How well do first-principles methods describe double perovskite BaLaMn2O6?

Net moment: calculated: r2SCAN+U 0.7 μB/atom; PBE+U 0.7 μB/atom; DFT (r2SCAN) 0.7 μB/atom | expt.: 0.6 μB (saturation moment per atom, A-site ordered perovskite, tetragonal, in 5 T field, magnetization)